Within GGA-PBEsol, the (100) face of tetragonal EuHBr (europium hydride bromide) [P4/nmm] (10.1 Å thick film) is found to have a film thickness t from the outermost nuclear positions of 8.457 Å and a shortest interatomic distance of 2.305 Å.